Simulation summary

Ga2 Rh5 Ti1 (I4/mmm, #139) by r2SCAN → volume 13.8 Å³ per atom
F6 Fr2 Na1 Y1 (Fm-3m, #225) by r2SCAN → mean Bader basin volume (Fr) 36.0 Å³, mean Bader basin volume (Na) 8.7 Å³, mean Bader basin volume (Y) 12.1 Å³, mean Bader basin volume (F) 16.4 Å³
Cl4 I2 K2 U1 (C2/m, #12) by r2SCAN+U → quadrupole coupling size (I) 217 MHz, highest NQR line (I) 64.7 MHz, field gradient Vzz (Cl) 2.69 ×10²¹ V/m², field gradient's asymmetry (Cl) 0.07, quadrupole coupling size (Cl) 5.32 MHz, highest NQR line (Cl) 2.66 MHz
C10H2F6 (P21/c, #14) by r2SCAN+rVV10 → formation energy -0.64 eV per atom
Ca1 Hg2 Rb2 Se4 (C2/m, #12) by r2SCAN+rVV10 shifted to the HSE06 gap → calculated onset above band gap 0.05 eV, onset of direct absorption at 10 per μm 2.95 eV, direct absorption at 589 nm 4.4 per μm, efficiency of an ideal solar cell 0.5 μm thick by direct absorption 25.8 %
Co5Ni3Al18 (Cm) by r2SCAN → elastic constant (C46) -8.1 GPa
Ta5Nb5W2 (C2/m) by r2SCAN → states at the Fermi level 1.07 per eV per atom
C5 Ca4 Ni2 Rh1 (C2/m, #12) by r2SCAN → plasma frequency 1.77 eV, rms Fermi velocity 2.95 ×10⁵ m/s, resistivity times mean free path 57.6 ×10⁻¹⁶ Ω m², lowest plasma frequency 0.40 eV, highest plasma frequency 2.82 eV, resistivity times mean free path along best axis 26.7 ×10⁻¹⁶ Ω m²